Calculations on the (110) surface plane of WTmO4Cl (P-1) (outermost layer O, subsurface Cl and W, from the bulk band edges) with HSE06 hybrid DFT (remark: 4f levels left out) yield an electron affinity of 4.4 eV.

Calculations on the (011) surface plane of Ag2VO8P2 (P2_1/c) (outermost layer Ag (out of Ag2O), subsurface half a plane of O, half a plane of O, AgO (out of Ag2O) and O, from the bulk band edges) with r²SCAN+U yield an electron affinity of 4.1 eV.

With HSE06 hybrid DFT, we obtain for the (11-1) surface of Li2SnSe3 (Cc) (ending in half a plane of Se over Sn, from the bulk band edges) an electron affinity of 5.0 eV.

With r2SCAN meta-GGA, we obtain for the (001) surface of scheelite-type LuVO4 (I41/a) (ending in 2 O over LuV, from the bulk band edges) an electron affinity of 4.8 eV.

Calculations on the (110) surface of Cd3ZnTe4 (I-42m) (ending in Te over 2 Cd, from the bulk band edges) with r²SCAN+rVV10 yield an electron affinity of 4.2 eV.

Calculations on the (100) surface plane of ZnCd3O4 (Pmn2_1) (outermost layer CdZnO2, subsurface O, from the bulk band edges) with r2SCAN meta-GGA yield an electron affinity of 5.9 eV.

Calculations on the (100) surface plane of AlZnON (Pca2_1) (outermost layer AlZnON, subsurface AlZnON, from the bulk band edges) with HSE06 hybrid DFT yield an electron affinity of 3.1 eV.

Calculations on the (110) surface plane of olivine Mn2GeS4 (outermost layer half a plane of Mn, subsurface 2 S, GeS2, Mn, half a plane of Mn and Mn, from the bulk band edges) with r2SCAN meta-GGA yield an electron affinity of 3.0 eV.

With r²SCAN+rVV10, we obtain for the (110) surface plane of Ca2Sr2SbAsO (I4mm) (outermost layer half a plane of Ca, subsurface Sr2SbAsO, from the bulk band edges) an electron affinity of 1.4 eV.

Calculations on the (11-1) surface plane of MgCaLiSiN3 (C2/m) (outermost layer CaN, subsurface LiMg, from the bulk band edges) with HSE06 hybrid DFT yield an electron affinity of -0.6 eV.

Calculations on the (001) surface plane of V2HfO6 (C2/m) (outermost layer O, subsurface V, from the bulk band edges) with r²SCAN+U yield an electron affinity of 4.0 eV.

With HSE06 hybrid DFT, we obtain for the (010) surface plane of Sr3SbP (Pnma) (outermost layer half a plane of SrSb, subsurface Sr, from the bulk band edges) an electron affinity of 2.3 eV.

Calculations on the (10-11) surface of Sr6Ni5O15 (R32) (ending in O over O and SrNi, from the bulk band edges) with HSE06 hybrid DFT yield an electron affinity of 3.1 eV.

Calculations on the (100) surface plane of Sn2Zn2SbP3 (C2) (outermost layer half a plane of SbP, subsurface Sn, from the bulk band edges) with HSE06 hybrid DFT yield an electron affinity of 4.2 eV.

Calculations on the (0001) surface plane of ZrP2O6F2 (P-3m1) (outermost layer F, subsurface P, from the bulk band edges) with HSE06 hybrid DFT yield an electron affinity of 3.2 eV.

Calculations on the (101) surface of LiGdCl4 (I41/a) (ending in Cl over Li, from the bulk band edges) with HSE06 hybrid DFT yield an electron affinity of 3.0 eV.

With r2SCAN meta-GGA, we obtain for the (110) surface plane of pyroxene ZnCaGe2O6 (outermost layer O, subsurface ZnO, from the bulk band edges) an electron affinity of 4.3 eV.

With HSE06 hybrid DFT, we obtain for the (110) surface plane of Ga2Ag2Se3S (C2) (outermost layer Ag, subsurface Se, from the bulk band edges) an electron affinity of 4.2 eV.

With HSE06 hybrid DFT, we obtain for the (010) surface plane of Ti3HfO8 (P-1) (outermost layer O, subsurface O, O, O and Hf, from the bulk band edges) an electron affinity of 4.3 eV.

With r²SCAN+rVV10, we obtain for the (0001) surface plane of Bi2Ca3Te6 (R-3m) (outermost layer Te, subsurface Bi, from the bulk band edges) an electron affinity of 4.1 eV.

With HSE06 hybrid DFT, we obtain for the (111) surface plane of C22H24CuN4O4 (P-1) (outermost layer H, subsurface half a plane of H, half a plane of H and NH, from the bulk band edges) an electron affinity of 1.6 eV.

Calculations on the (10-12) surface plane of NiAs2O6 (P-31m) (outermost layer O, subsurface As, from the bulk band edges) with r²SCAN+U yield an electron affinity of 4.8 eV.

With HSE06 hybrid DFT, we obtain for the (101) surface of Sr2Bi2O5 (P21/m) (ending in Bi over O (out of SrO), 2 O, Bi, Sr (out of SrO), Sr and 2 O, from the bulk band edges) an electron affinity of 2.9 eV.

With HSE06 hybrid DFT, we obtain for the (211) surface of CaFe3Ti4O12 (Im-3) (ending in O over O and O, from the bulk band edges) an electron affinity of 4.3 eV.